First-principles data

With r²SCAN, we obtain for a Mg–Mg defect pair (Mg_Ga–Mg_Ga) in wurtzite gallium(III) nitride (P63mc) a binding energy (positive if they attract) (Mg_Ga(-1) + Mg_Ga(-1) → Mg_Ga–Mg_Ga(-2)) of -0.50 eV.